First-principles data

Compound, Space group, System, Theory, Mean transverse strain [%]
Al2Ru, No. 139, uniaxial strain ε = +1.5% along [001], DFT (r2SCAN), -0.406
ferroelectric TaLiO3, -, uniaxial strain ε = -1.5% along [0001], DFT (r2SCAN), 0.442
D023 InPd3, -, uniaxial strain ε = -1% along [001], DFT (r2SCAN), 0.439
alpha-GaCuO2, -, uniaxial strain ε = +0.8% along [0001], DFT (r2SCAN), -0.233
In2P2S2Te5Se, No. 1, uniaxial strain ε = -0.5% along [010], DFT (r2SCAN), 0.157
Cr2LaSi2C, No. 123, uniaxial strain ε = -1% along [001], DFT (r2SCAN), 0.157
Mg2Cd3Se3Te2, R3m, -2.4% uniaxial strain along [0001], hybrid DFT (HSE06), 0.707
wurtzite GaN, P63mc, -1.2% uniaxial strain along [11-20], DFT (r2SCAN), 0.297
AgPdLu2, No. 123, uniaxial strain ε = +1.5% along [110], DFT (r2SCAN), -0.464
Al2Zr, No. 191, uniaxial strain ε = -3% along [1-100], DFT (r2SCAN), 0.803
AlGaNP, No. 156, uniaxial strain ε = +4.5% along [0001], DFT (r2SCAN), -0.930
Cd3MgTe4, No. 156, uniaxial strain ε = -1% along [1-100], hybrid DFT (HSE06), 0.330